Calculated properties

| crystal | symmetry | functional | result |
|---|---|---|---|
| tetragonal MnTiMoO6 | P42nm, #102 | r2SCAN+U | unsigned quadrupole coupling constant (QCC) of Ti 27.5 MHz; highest-frequency Ti NQR line 5.65 MHz; electric field gradient Vzz at Mo 3.28 ×10²¹ V/m²; EFG asymmetry parameter η at the Mo site 0.73; unsigned quadrupole coupling constant (QCC) of Mo 1.74 MHz; highest-frequency Mo NQR line 0.482 MHz |
| triclinic RbZnBP2O8 | P-1, #2 | DFT-r2SCAN | unsigned quadrupole coupling constant (QCC) of Zn 3.81 MHz; highest-frequency Zn NQR line 1.06 MHz; electric field gradient Vzz at B 0.135 ×10²¹ V/m²; EFG asymmetry parameter η at the B site 0.56; unsigned quadrupole coupling constant (QCC) of B 0.132 MHz; highest-frequency B NQR line 0.069 MHz |
| orthorhombic LaInSnBi | Pmmm, #47 | r2SCAN+rVV10 | unsigned quadrupole coupling constant (QCC) of Bi 549 MHz; highest-frequency Bi NQR line 91.2 MHz |
| tetragonal K2RhBr2Cl4 | I4/mmm, #139 | r2SCAN+rVV10 | unsigned quadrupole coupling constant (QCC) of Cl 38.9 MHz; highest-frequency Cl NQR line 19.5 MHz |
| tremolite (Ca2Mg5Si8O22(OH)2) | - | DFT-r2SCAN | unsigned quadrupole coupling constant (QCC) of H 0.317 MHz; highest-frequency H NQR line 0.238 MHz |
| orthorhombic Y3Pd2In2 | Cmmm, #65 | DFT-r2SCAN | unsigned quadrupole coupling constant (QCC) of In 133 MHz; highest-frequency In NQR line 21.9 MHz |
| TiVMoRh | P4mm | DFT-r2SCAN | unsigned quadrupole coupling constant (QCC) of V 0.459 MHz; highest-frequency V NQR line 0.098 MHz; electric field gradient Vzz at Mo 8.76 ×10²¹ V/m²; EFG asymmetry parameter η at the Mo site 0.00; unsigned quadrupole coupling constant (QCC) of Mo 4.66 MHz; highest-frequency Mo NQR line 1.40 MHz |
| tetragonal Co2NiPdN | P4/mmm, #123 | DFT-r2SCAN | unsigned quadrupole coupling constant (QCC) of Ni 5.16 MHz; highest-frequency Ni NQR line 2.58 MHz; electric field gradient Vzz at N 1.01 ×10²¹ V/m²; EFG asymmetry parameter η at the N site 0.00; unsigned quadrupole coupling constant (QCC) of N 0.499 MHz; highest-frequency N NQR line 0.374 MHz |
| tetragonal GdRu4B4 | I41/acd, #142 | DFT-r2SCAN | unsigned quadrupole coupling constant (QCC) of Ru 63.0 MHz; highest-frequency Ru NQR line 17.1 MHz; electric field gradient Vzz at B 0.41 ×10²¹ V/m²; EFG asymmetry parameter η at the B site 0.79; unsigned quadrupole coupling constant (QCC) of B 0.400 MHz; highest-frequency B NQR line 0.220 MHz |
| Cu2ZnZrS4 | I-42m | DFT-r2SCAN | unsigned quadrupole coupling constant (QCC) of Zn 0.325 MHz; highest-frequency Zn NQR line 0.098 MHz; electric field gradient Vzz at Zr 2.89 ×10²¹ V/m²; EFG asymmetry parameter η at the Zr site 0.00; unsigned quadrupole coupling constant (QCC) of Zr 12.3 MHz; highest-frequency Zr NQR line 3.69 MHz |
| NiRuZnGe | Pmmm | DFT-r2SCAN | unsigned quadrupole coupling constant (QCC) of Ru 58.1 MHz; highest-frequency Ru NQR line 16.7 MHz; electric field gradient Vzz at Zn 4.08 ×10²¹ V/m²; EFG asymmetry parameter η at the Zn site 0.70; unsigned quadrupole coupling constant (QCC) of Zn 12.0 MHz; highest-frequency Zn NQR line 3.34 MHz |
| rhombohedral Tl2ScGaI6 | R3, #146 | r2SCAN+rVV10 | unsigned quadrupole coupling constant (QCC) of Ga 2.49 MHz; highest-frequency Ga NQR line 1.25 MHz |